DFT results

Ru2Al3 (I4/mmm), randomly placed Al vacancies, 3.0 per 100 lattice sites, or 5% of the Al sites by GGA-PBEsol => minimum Ru–Ru nearest-neighbor distance 2.52 Å, minimum Ru–Al nearest-neighbor distance 2.46 Å, minimum Al–Al nearest-neighbor distance 2.59 Å
RuAl intermetallic (Pm-3m), Al randomly substituted for Ru, 2.8 per 100 lattice sites, or 6% of the Ru sites by GGA-PBEsol => minimum Ru–Ru nearest-neighbor distance 2.90 Å, minimum Ru–Al nearest-neighbor distance 2.46 Å, minimum Al–Al nearest-neighbor distance 2.60 Å
Ru₃₅Al₆₅ in amorphous form, melt-quenched by GGA-PBEsol (remark: one sample is partly crystalline; a learned potential made the glass) => d_min(Ru–Ru) 2.44 Å, shortest Ru–Al nearest-neighbor distance 2.35 Å, d_min(Al–Al) 2.44 Å